DFT results

TiCoPtZn (#216) / PET-OMat-S (machine-learned potential) (remark: not the ground state) / longitudinal speed of sound in a polycrystal 4.534 km/s / transverse speed of sound in a polycrystal 1.893 km/s / elastic Debye temperature 264.8 K
CoCu4Ti7 (#35) / DFT-r2SCAN / density of states within about 0.4 eV of the Fermi level 1.192 states/eV per atom
Ti5ZnGe2 (#139) / SevenNet-0 (machine-learned potential) / elastic constant C44 45.59 GPa / Poisson's ratio (Hill average) 0.437 / longitudinal speed of sound in a polycrystal 4.989 km/s / transverse speed of sound in a polycrystal 1.664 km/s / elastic Debye temperature 224.5 K
ZnHfO3 (#167) / MACE-MPA-0 (machine-learned potential) / elastic constant C44 92.20 GPa / Poisson's ratio (Hill average) 0.299 / longitudinal speed of sound in a polycrystal 6.134 km/s / transverse speed of sound in a polycrystal 3.287 km/s / elastic Debye temperature 476.5 K